Calculated properties

When CuGeAsSe (#29) (temperature: 300) is calculated with DFT-r2SCAN, the c-axis κ_lat at 300 K from first-principles Boltzmann transport (r²SCAN) is 7.79 W m⁻¹ K⁻¹.
We ran DFT-PBEsol on a (31-2) slab of ZnSc4 (#12) and found that its WF is 3.4 eV.
We ran DFT-r2SCAN on InMg2AgSe4 (#8) and found that its highest principal lattice thermal conductivity (LTC) at 300 K from an r2SCAN phonon BTE calculation is 1.69 W m⁻¹ K⁻¹.
When AlLa3Br3 (#221) is calculated with DFT-r2SCAN, the density ρ is 4.81 g/cm³, the decomposition energy (negative if stable) is -18 meV atom⁻¹, the E_coh per atom is 4.29 eV atom⁻¹ and the D(EF) is 0.23 per eV per atom.
We ran DFT-r2SCAN on a (100) slab of Ga4NiTb (#63) (spin-paired calculation) and found that its WF is 4.2 eV.
We ran DFT-r2SCAN on a (11-20) slab of InAsO3 (#160) and found that its γ_surf is 0.9 J m-2.
When Ho6Cu16Al7 (Fm-3m) is calculated with DFT-r2SCAN, the density ρ is 8.03 g/cm³, the decomposition energy (negative if stable) is -6 meV atom⁻¹ and the D(EF) is 0.46 per eV per atom.
When a (310) slab of SnV8 (#139) is calculated with r2SCAN+rVV10, the γ_surf is 2.7 J m-2.